First-principles data

Crystal	Space group	Case	Theory	EA [eV]	experiment
KYF<sub>4</sub>	-	film with its surfaces parallel to the (11-20) planes, about 8 Å thick (on the ordered crystal's own axes)	HSE06@PBE	0.98	-
tetragonal SnSi<sub>2</sub>Ge<sub>3</sub>	I-4m2	(100) surface, 8.1 Å film, hydrogen-capped	PBE0@PBE	2.90	-
zinc-blende GaN	F-43m	(110) surface, 9.5 Å film	PW91	4.21	GaN (P63mc): electron affinity 4.1 eV (n-type)
3C-SiC	-	(110) surface, 10.9 Å film, hydrogen-capped	MS2	3.18	-
orthorhombic Cs<sub>2</sub>SnBr<sub>2</sub>I<sub>4</sub>	Imm2	(110) surface, 6.9 Å film	RPBE	4.90	-
rhombohedral Li<sub>5</sub>NCl<sub>2</sub>	R-3m	(11-20) surface, 9.0 Å film	GGA-PBEsol	1.89	-
tetragonal Sr<sub>2</sub>ZrTiO<sub>6</sub>	I4/m	(100) surface, 11.4 Å film	vdW-DF-C09	3.01	-
HfO2	P42/nmc	(100) surface, 5.4 Å film	GGA-PBEsol	2.11	HfO2 (phase not stated): electron affinity 2.5 eV